{"compound": "amorphous InGaZnO4", "system": "In atom (neighbours O at 2.09, 2.12, 2.21, 2.22, 2.24 and 2.25 Å; nearest metal Zn at 2.97 Å; 6.19 Å from the defect) at an O vacancy (charge +1; the missing O was bonded to 2 Ga and 1 Zn; nearest metals Ga at 2.3 Å, Zn at 2.7 Å, Ga at 3.2 Å, Ga at 3.3 Å and Zn at 3.5 Å)", "method": "HSE06 on r²SCAN geometries", "remark": "a learned potential made the glass; this form is never the stable one in HSE06", "s-channel spin population in the atom's projector augmented-wave sphere [electrons]": 0.001, "p-electron spin moment of the atom within its PAW sphere [electrons]": 0.000, "d-projected spin population within the atomic PAW sphere [electrons]": 0.000}
{"compound": "a-Ga₂O₃", "system": "O atom (neighbours Ga at 1.87 Å (which has 3 O), Ga at 1.95 Å (5 O), Ga at 1.95 Å (4 O); 1.91 Å from the defect) at an O vacancy holding one H (charge 0; as H on metal; the missing O was bonded to 3 Ga; nearest metals Ga at 1.2 Å, Ga at 1.8 Å, Ga at 2.5 Å, Ga at 3.1 Å and Ga at 3.2 Å)", "method": "LAK on r²SCAN geometries", "remark": "a learned potential made the glass; this form is never the stable one in HSE06", "s-channel spin population in the atom's projector augmented-wave sphere [electrons]": 0.004, "p-electron spin moment of the atom within its PAW sphere [electrons]": 0.076}
{"compound": "amorphous In-Ga oxide (In:Ga = 1:5)", "system": "In atom (neighbours O at 2.00, 2.04, 2.23, 2.28, 2.45 and 2.47 Å; nearest metal Ga at 3.30 Å; 5.88 Å from the defect) at an O vacancy holding one H (charge 0; as H on metal; the missing O was bonded to 3 Ga; nearest metals Ga at 1.8 Å, Ga at 1.9 Å, Ga at 2.2 Å, Ga at 3.3 Å and In at 3.9 Å)", "method": "r2SCAN", "remark": "a learned potential made the glass; the structure isn't a minimum in HSE06; this form is never the stable one in HSE06", "s-channel spin population in the atom's projector augmented-wave sphere [electrons]": 0.003, "p-electron spin moment of the atom within its PAW sphere [electrons]": 0.001, "d-projected spin population within the atomic PAW sphere [electrons]": 0.000}
{"compound": "amorphous gallium zinc oxide with an atomic Ga:Zn ratio of 2:1", "system": "Ga atom (neighbours O at 1.86, 1.86, 1.89 and 1.99 Å; nearest metal Ga at 3.05 Å; 3.23 Å from the defect) at an O vacancy (charge +1; the missing O was bonded to 3 Ga; nearest metals Ga at 1.6 Å, Ga at 1.9 Å, Ga at 2.1 Å, Zn at 3.2 Å and Ga at 3.2 Å)", "method": "HSE06 on r²SCAN geometries", "remark": "a learned potential made the glass; this form is never the stable one in HSE06", "s-channel spin population in the atom's projector augmented-wave sphere [electrons]": 0.003, "p-electron spin moment of the atom within its PAW sphere [electrons]": 0.003, "d-projected spin population within the atomic PAW sphere [electrons]": 0.001}
{"compound": "amorphous indium gallium oxide with an atomic In:Ga ratio of 1:2", "system": "In atom (neighbours O at 2.07, 2.09, 2.11, 2.18 and 2.25 Å; nearest metal Ga at 3.08 Å; 4.05 Å from the defect) at an O vacancy (charge +1; the missing O was bonded to 1 In and 3 Ga; nearest metals In at 2.0 Å, Ga at 2.1 Å, Ga at 2.2 Å, Ga at 2.4 Å and Ga at 3.1 Å)", "method": "r2SCAN", "remark": "a learned potential made the glass; this form is never the stable one in HSE06", "s-channel spin population in the atom's projector augmented-wave sphere [electrons]": 0.002, "p-electron spin moment of the atom within its PAW sphere [electrons]": 0.000, "d-projected spin population within the atomic PAW sphere [electrons]": 0.000}
{"compound": "a-InGaZnO (In:Ga:Zn = 1:4:1)", "system": "Ga atom (neighbours O at 1.80, 1.80, 1.89 and 1.89 Å; nearest metal Ga at 3.06 Å; 4.73 Å from the defect) at an O vacancy (charge +1; the missing O was bonded to 1 In, 1 Ga and 1 Zn; nearest metals In at 2.0 Å, Ga at 2.1 Å, Zn at 2.2 Å, Ga at 3.3 Å and Ga at 3.7 Å)", "method": "HSE06 on r²SCAN geometries", "remark": "a learned potential made the glass; this form is never the stable one in HSE06", "s-channel spin population in the atom's projector augmented-wave sphere [electrons]": 0.003, "p-electron spin moment of the atom within its PAW sphere [electrons]": 0.003, "d-projected spin population within the atomic PAW sphere [electrons]": 0.001}
{"compound": "amorphous In-Ga oxide (In:Ga = 1:1)", "system": "O atom (neighbours Ga at 1.87 Å (which has 4 O), Ga at 1.97 Å (5 O), In at 2.11 Å (3 O); 3.3 Å from the defect) at an O vacancy holding one H (charge 0; as H on metal; the missing O was bonded to 3 Ga; nearest metals Ga at 1.8 Å, In at 2.0 Å, Ga at 2.7 Å, Ga at 3.3 Å and Ga at 3.4 Å)", "method": "LAK on r²SCAN geometries", "remark": "a learned potential made the glass; this form is never the stable one in HSE06", "s-channel spin population in the atom's projector augmented-wave sphere [electrons]": 0.003, "p-electron spin moment of the atom within its PAW sphere [electrons]": 0.058}
{"compound": "a-InGaZnO (In:Ga:Zn = 5:1:3)", "system": "O atom (neighbours Ga at 1.85 Å (which has 4 O), Zn at 2.00 Å (4 O), In at 2.11 Å (6 O); 2.42 Å from the defect) at interstitial H (charge 0; as H on metal; nearest metals Zn at 1.7 Å, In at 2.2 Å, Zn at 2.6 Å, Ga at 3.0 Å and Ga at 3.2 Å)", "method": "LAK on r²SCAN geometries", "remark": "a learned potential made the glass; the structure isn't a minimum in HSE06; this form is never the stable one in HSE06", "s-channel spin population in the atom's projector augmented-wave sphere [electrons]": 0.005, "p-electron spin moment of the atom within its PAW sphere [electrons]": 0.113}